Computed values

| compound | case | theory | remark | result |
|---|---|---|---|---|
| gaseous AlMe2Et | name: ethyldimethylaluminium | binary-encounter-Bethe (BEB) theory on G0W0 levels//ωB97X-D3(BJ) | not checked against measurements | Maxwellian-averaged ionization rate coefficient at an electron temperature of 2 eV 4e-16 m³/s; Maxwellian-averaged ionization rate coefficient at an electron temperature of 3 eV 3.4e-15 m³/s; Maxwellian-averaged ionization rate coefficient at an electron temperature of 5 eV 2.3e-14 m³/s; Maxwellian-averaged ionization rate coefficient at an electron temperature of 10 eV 1.2e-13 m³/s |
| gaseous PH(NMe2) | name: (dimethylamido)hydridophosphorus | binary-encounter-Bethe (BEB) theory on G0W0 levels//ωB97X-D3(BJ) | not checked against measurements | Maxwellian-averaged ionization rate coefficient at an electron temperature of 2 eV 7.5e-16 m³/s; Maxwellian-averaged ionization rate coefficient at an electron temperature of 3 eV 4.2e-15 m³/s; Maxwellian-averaged ionization rate coefficient at an electron temperature of 5 eV 2.2e-14 m³/s; Maxwellian-averaged ionization rate coefficient at an electron temperature of 10 eV 9.8e-14 m³/s |
| gaseous AlMe2(acac) | name: (acetylacetonato)dimethylaluminium | binary-encounter-Bethe (BEB) theory on G0W0 levels//ωB97X-D3(BJ) | not checked against measurements | Maxwellian-averaged ionization rate coefficient at an electron temperature of 2 eV 5.9e-16 m³/s; Maxwellian-averaged ionization rate coefficient at an electron temperature of 3 eV 4.8e-15 m³/s; Maxwellian-averaged ionization rate coefficient at an electron temperature of 5 eV 3.2e-14 m³/s; Maxwellian-averaged ionization rate coefficient at an electron temperature of 10 eV 1.7e-13 m³/s |
| gaseous NiMe | name: methylnickel | binary-encounter-Bethe (BEB) theory on G0W0 levels//ωB97X-D3(BJ) | not checked against measurements | Maxwellian-averaged ionization rate coefficient at an electron temperature of 2 eV 3.9e-16 m³/s; Maxwellian-averaged ionization rate coefficient at an electron temperature of 3 eV 2.4e-15 m³/s; Maxwellian-averaged ionization rate coefficient at an electron temperature of 5 eV 1.3e-14 m³/s; Maxwellian-averaged ionization rate coefficient at an electron temperature of 10 eV 5.7e-14 m³/s |
| gaseous ZnMe(CH2SiMe3) | name: methyl(trimethylsilylmethyl)zinc | binary-encounter-Bethe (BEB) theory on G0W0 levels//ωB97X-D3(BJ) | not checked against measurements | Maxwellian-averaged ionization rate coefficient at an electron temperature of 2 eV 5.7e-16 m³/s; Maxwellian-averaged ionization rate coefficient at an electron temperature of 3 eV 4.7e-15 m³/s; Maxwellian-averaged ionization rate coefficient at an electron temperature of 5 eV 3.1e-14 m³/s; Maxwellian-averaged ionization rate coefficient at an electron temperature of 10 eV 1.6e-13 m³/s |
| gaseous As(NEtMe)2(OH) | name: bis(ethylmethylamino)(hydroxy)arsine | binary-encounter-Bethe (BEB) theory on G0W0 levels//ωB97X-D3(BJ) | not checked against measurements | Maxwellian-averaged ionization rate coefficient at an electron temperature of 2 eV 8.5e-16 m³/s; Maxwellian-averaged ionization rate coefficient at an electron temperature of 3 eV 6.2e-15 m³/s; Maxwellian-averaged ionization rate coefficient at an electron temperature of 5 eV 3.8e-14 m³/s; Maxwellian-averaged ionization rate coefficient at an electron temperature of 10 eV 2e-13 m³/s |
| gaseous BCl(AsH3) | name: (arsine)chloroboron | binary-encounter-Bethe (BEB) theory on G0W0 levels//ωB97X-D3(BJ) | not checked against measurements | Maxwellian-averaged ionization rate coefficient at an electron temperature of 2 eV 3.8e-16 m³/s; Maxwellian-averaged ionization rate coefficient at an electron temperature of 3 eV 2.9e-15 m³/s; Maxwellian-averaged ionization rate coefficient at an electron temperature of 5 eV 1.8e-14 m³/s; Maxwellian-averaged ionization rate coefficient at an electron temperature of 10 eV 8.7e-14 m³/s |
| gaseous TiF2(NMe2) | name: (dimethylamido)difluorotitanium | binary-encounter-Bethe (BEB) theory on Hartree-Fock orbitals with an ωB97M-V threshold | not checked against measurements | Maxwellian-averaged ionization rate coefficient at an electron temperature of 2 eV 2.7e-16 m³/s |